Computed values

Formula	Space group	Case	Method	Remark	Result
La2CoRhSi6	Amm2	-	DFT-HSE06	-	enthalpy of formation -0.8 eV per atom
Ba2ZnTe2F2	P-4m2	+3.38% [001]/[100] shear strain	DFT-r2SCAN	-	static εr 12
K2AcLaO4	P2/m	-	MACE-MPA-0 (machine-learned potential)	-	arithmetic mean of the Voigt and Reuss shear moduli 33.49 GPa; Young's modulus E in the Hill approximation 84.23 GPa; Poisson's ratio (Hill) 0.258; longitudinal sound velocity vl (polycrystalline) 4.406 km s⁻¹; polycrystalline transverse sound velocity 2.518 km s⁻¹; Debye temperature from elastic wave velocities 307.1 K
LaRh2In2B	P4/mmm	on the lattice of LaCo2In2B	DFT-r2SCAN	without LO-TO splitting	highest optical phonon frequency at Γ 523 cm-1